At the HSE level, the complex formed by Si incorporated on the Y sublattice and a vacancy on the O sublattice (SiY–VO) in C-type Y₂O₃ (in its lowest form at each charge) (remark: the supercell may bias an open shell's anisotropy; not checked against measurements) shows a transition level above the valence band top at a hydrostatic volume change of -1.5% (+3/+2) of 3.318 eV, a transition level above the valence band top at a hydrostatic volume change of +1.5% (+3/+2) of 3.420 eV, a transition level above the valence band top at -2% biaxial strain in the (001) plane in the most favourable orientation (+3/+2) of 3.255 eV, a transition level above the valence band top at +2% biaxial strain in the (001) plane in the most favourable orientation (+3/+2) of 3.384 eV, a transition level above the valence band top at -1% strain under uniaxial stress along [110] in the most favourable orientation (+3/+2) of 3.385 eV and a transition level above the valence band top at +1% strain under uniaxial stress along [110] in the most favourable orientation (+3/+2) of 3.404 eV.
At the HSE level, the complex formed by a F interstitial defect and a F interstitial defect (Fᵢ–Fᵢ) in Si (in its lowest form at each charge) (remark: the pair may not be bound; a charge isn't stable at this strain) shows a transition level above the valence band top at a hydrostatic volume change of -1.5% (+2/0) of -0.040 eV, a transition level above the valence band top at -2% biaxial strain in the (001) plane in the most favourable orientation (+2/0) of -0.227 eV, a transition level above the valence band top at +2% biaxial strain in the (001) plane in the most favourable orientation (+2/0) of -0.189 eV, a transition level above the valence band top at -1% strain under uniaxial stress along [110] in the most favourable orientation (+2/0) of -0.070 eV and a transition level above the valence band top at +1% strain under uniaxial stress along [110] in the most favourable orientation (+2/0) of -0.053 eV.
At the HSE level, N incorporated on the O sublattice (NO) in rhombohedral LaAlO₃ (in its lowest form at each charge) (remark: rough, as the host's stress is far from linear; the supercell may bias an open shell's anisotropy; not checked against measurements) shows a transition level above the valence band top at a hydrostatic volume change of -1.5% (0/-1) of 1.959 eV, a transition level above the valence band top at a hydrostatic volume change of +1.5% (0/-1) of 1.943 eV, a transition level above the valence band top at +2% biaxial strain in the (001) plane (0/-1) of 1.891 eV, a transition level above the valence band top at -1% strain under uniaxial stress along [100] in the most favourable orientation (0/-1) of 1.865 eV and a transition level above the valence band top at +1% strain under uniaxial stress along [100] in the most favourable orientation (0/-1) of 1.935 eV.
At the HSE level, the complex formed by substitutional N and substitutional O (NC–OC) in diamond (C) (in its lowest form at each charge) shows a transition level above the valence band top at a hydrostatic volume change of -1.5% (+1/0) of 2.552 eV, a transition level above the valence band top at a hydrostatic volume change of +1.5% (+1/0) of 2.392 eV, a transition level above the valence band top at -2% biaxial strain in the (001) plane in the most favourable orientation (+1/0) of 2.238 eV, a transition level above the valence band top at +2% biaxial strain in the (001) plane in the most favourable orientation (+1/0) of 1.897 eV, a transition level above the valence band top at -1% strain under uniaxial stress along [110] in the most favourable orientation (+1/0) of 2.380 eV and a transition level above the valence band top at +1% strain under uniaxial stress along [110] in the most favourable orientation (+1/0) of 2.400 eV.
At the HSE level, Cr on Mg's site in MgO (space group Fm-3m) (in its lowest form at each charge) (remark: the supercell may bias an open shell's anisotropy; not checked against measurements) shows a transition level above the valence band top at a hydrostatic volume change of -1.5% (+2/+1) of 0.553 eV, a transition level above the valence band top at a hydrostatic volume change of +1.5% (+2/+1) of 0.608 eV, a transition level above the valence band top at -2% biaxial strain in the (001) plane in the most favourable orientation (+2/+1) of 0.507 eV, a transition level above the valence band top at +2% biaxial strain in the (001) plane in the most favourable orientation (+2/+1) of 0.623 eV, a transition level above the valence band top at -1% strain under uniaxial stress along [110] in the most favourable orientation (+2/+1) of 0.539 eV and a transition level above the valence band top at +1% strain under uniaxial stress along [110] in the most favourable orientation (+2/+1) of 0.548 eV.
At the HSE level, a technetium-for-hafnium substitution in monoclinic HfO$_{2}$ (in its lowest form at each charge) (remark: the supercell may bias an open shell's anisotropy; not checked against measurements) shows a transition level above the valence band top at a hydrostatic volume change of -1.5% (0/-1) of 3.943 eV, a transition level above the valence band top at a hydrostatic volume change of +1.5% (0/-1) of 3.849 eV, a transition level above the valence band top at -2% biaxial strain in the (001) plane (0/-1) of 4.068 eV, a transition level above the valence band top at +2% biaxial strain in the (001) plane (0/-1) of 3.751 eV, a transition level above the valence band top at -1% strain under uniaxial stress along [100] (0/-1) of 3.942 eV and a transition level above the valence band top at +1% strain under uniaxial stress along [100] (0/-1) of 3.832 eV.
At the HSE level, Ca on Ga's site in β-Ga2O3 (space group C2/m) (in its lowest form at each charge) (remark: the supercell may bias an open shell's anisotropy; not checked against measurements) shows a transition level above the valence band top at a hydrostatic volume change of -1.5% (0/-1) of 0.762 eV, a transition level above the valence band top at a hydrostatic volume change of +1.5% (0/-1) of 0.782 eV, a transition level above the valence band top at -2% biaxial strain in the (001) plane (0/-1) of 0.767 eV, a transition level above the valence band top at +2% biaxial strain in the (001) plane (0/-1) of 0.676 eV, a transition level above the valence band top at -1% strain under uniaxial stress along [100] (0/-1) of 0.768 eV and a transition level above the valence band top at +1% strain under uniaxial stress along [100] (0/-1) of 0.768 eV.
According to HSE, the complex formed by a H interstitial defect and a native O interstitial (Hᵢ–Oᵢ) in monoclinic ZrO₂ (in its lowest form at each charge) (remark: the pair may not be bound; not checked against measurements) has a transition level above the valence band top at a hydrostatic volume change of -1.5% (-1/-3) of 4.654 eV, a transition level above the valence band top at a hydrostatic volume change of +1.5% (-1/-3) of 4.595 eV, a transition level above the valence band top at -2% biaxial strain in the (001) plane (-1/-3) of 4.737 eV, a transition level above the valence band top at +2% biaxial strain in the (001) plane (-1/-3) of 4.526 eV, a transition level above the valence band top at -1% strain under uniaxial stress along [100] (-1/-3) of 4.669 eV and a transition level above the valence band top at +1% strain under uniaxial stress along [100] (-1/-3) of 4.564 eV.
At the HSE level, Al on N's site in wurtzite AlN (space group P63mc) (in its lowest form at each charge) (remark: not checked against measurements) shows a transition level above the valence band top at a hydrostatic volume change of -1.5% (0/-1) of 4.084 eV, a transition level above the valence band top at a hydrostatic volume change of +1.5% (0/-1) of 4.009 eV, a transition level above the valence band top at -2% biaxial strain in the (001) plane (0/-1) of 4.409 eV, a transition level above the valence band top at -1% strain under uniaxial stress along [100] in the most favourable orientation (0/-1) of 4.062 eV and a transition level above the valence band top at +1% strain under uniaxial stress along [100] in the most favourable orientation (0/-1) of 3.942 eV.
At the HSE level, the complex formed by N incorporated on the C sublattice and a vacancy on the Si sublattice (NC–VSi) in 4H-SiC (in its lowest form at each charge) (remark: its two charges lie on unlike sites or axes; not checked against measurements) shows a transition level above the valence band top at a hydrostatic volume change of -1.5% (0/-1) of 1.474 eV, a transition level above the valence band top at a hydrostatic volume change of +1.5% (0/-1) of 1.498 eV, a transition level above the valence band top at -2% biaxial strain in the (001) plane (0/-1) of 1.618 eV, a transition level above the valence band top at +2% biaxial strain in the (001) plane (0/-1) of 1.221 eV, a transition level above the valence band top at -1% strain under uniaxial stress along [100] in the most favourable orientation (0/-1) of 1.419 eV and a transition level above the valence band top at +1% strain under uniaxial stress along [100] in the most favourable orientation (0/-1) of 1.406 eV.
According to HSE, Si on N's site next to a vacancy of N in beta-Si3N4 (space group P63/m) (in its lowest form at each charge) (remark: its two charges lie on unlike sites or axes; not checked against measurements) has a transition level above the valence band top at a hydrostatic volume change of -1.5% (0/-2) of 3.602 eV, a transition level above the valence band top at a hydrostatic volume change of +1.5% (0/-2) of 3.631 eV, a transition level above the valence band top at -2% biaxial strain in the (001) plane (0/-2) of 3.445 eV, a transition level above the valence band top at +2% biaxial strain in the (001) plane (0/-2) of 3.746 eV, a transition level above the valence band top at -1% strain under uniaxial stress along [100] in the most favourable orientation (0/-2) of 3.595 eV and a transition level above the valence band top at +1% strain under uniaxial stress along [100] in the most favourable orientation (0/-2) of 3.726 eV.
According to HSE, Os on In's site in bixbyite In2O3 (space group Ia-3) (in its lowest form at each charge) (remark: the supercell may bias an open shell's anisotropy; its two charges lie on unlike sites or axes; not checked against measurements) has a transition level above the valence band top at a hydrostatic volume change of -1.5% (+3/+2) of 0.541 eV, a transition level above the valence band top at a hydrostatic volume change of +1.5% (+3/+2) of 0.666 eV, a transition level above the valence band top at -2% biaxial strain in the (001) plane in the most favourable orientation (+3/+2) of 0.523 eV, a transition level above the valence band top at +2% biaxial strain in the (001) plane in the most favourable orientation (+3/+2) of 0.699 eV, a transition level above the valence band top at -1% strain under uniaxial stress along [110] in the most favourable orientation (+3/+2) of 0.576 eV and a transition level above the valence band top at +1% strain under uniaxial stress along [110] in the most favourable orientation (+3/+2) of 0.616 eV.
At the HSE level, the complex formed by Si incorporated on the La sublattice and a H interstitial defect (Si_La–Hᵢ) in hexagonal La₂O₃ (in its lowest form at each charge) (remark: not checked against measurements) shows a transition level above the valence band top at a hydrostatic volume change of -1.5% (0/-2) of 4.807 eV, a transition level above the valence band top at a hydrostatic volume change of +1.5% (0/-2) of 4.719 eV, a transition level above the valence band top at -2% biaxial strain in the (001) plane (0/-2) of 5.000 eV, a transition level above the valence band top at +2% biaxial strain in the (001) plane (0/-2) of 4.440 eV, a transition level above the valence band top at -1% strain under uniaxial stress along [100] in the most favourable orientation (0/-2) of 4.752 eV and a transition level above the valence band top at +1% strain under uniaxial stress along [100] in the most favourable orientation (0/-2) of 4.727 eV.
At the HSE level, Mn incorporated on the Zn sublattice (MnZn) in ZnO (in its lowest form at each charge) (remark: not checked against measurements) shows a transition level above the valence band top at a hydrostatic volume change of -1.5% (+1/0) of 1.113 eV, a transition level above the valence band top at a hydrostatic volume change of +1.5% (+1/0) of 1.093 eV, a transition level above the valence band top at -2% biaxial strain in the (001) plane (+1/0) of 1.090 eV, a transition level above the valence band top at +2% biaxial strain in the (001) plane (+1/0) of 1.195 eV, a transition level above the valence band top at -1% strain under uniaxial stress along [100] in the most favourable orientation (+1/0) of 1.092 eV and a transition level above the valence band top at +1% strain under uniaxial stress along [100] in the most favourable orientation (+1/0) of 1.117 eV.
According to HSE, a native Ga interstitial (Gaᵢ) in InGaZnO₄ (space group P2/m) (with its cations ordered, in its lowest form at each charge) (remark: the same atoms are lower as another defect; not checked against measurements) has a transition level above the valence band top at a hydrostatic volume change of -1.5% (+3/+1) of 2.817 eV, a transition level above the valence band top at a hydrostatic volume change of +1.5% (+3/+1) of 2.786 eV, a transition level above the valence band top at -2% biaxial strain in the (001) plane (+3/+1) of 2.983 eV, a transition level above the valence band top at +2% biaxial strain in the (001) plane (+3/+1) of 2.622 eV, a transition level above the valence band top at -1% strain under uniaxial stress along [100] (+3/+1) of 2.812 eV and a transition level above the valence band top at +1% strain under uniaxial stress along [100] (+3/+1) of 2.789 eV.
At the HSE level, the complex formed by W incorporated on the Hf sublattice and a native O interstitial (W_Hf–Oᵢ) in ordered Hf₀.₅Zr₀.₅O₂ (space group Pc) (an ordered alloy, in its lowest form at each charge) (remark: not checked against measurements) shows a transition level above the valence band top at a hydrostatic volume change of -1.5% (+2/0) of 1.915 eV, a transition level above the valence band top at a hydrostatic volume change of +1.5% (+2/0) of 1.869 eV, a transition level above the valence band top at -2% biaxial strain in the (001) plane (+2/0) of 1.982 eV, a transition level above the valence band top at +2% biaxial strain in the (001) plane (+2/0) of 1.789 eV, a transition level above the valence band top at -1% strain under uniaxial stress along [100] (+2/0) of 1.888 eV and a transition level above the valence band top at +1% strain under uniaxial stress along [100] (+2/0) of 1.880 eV.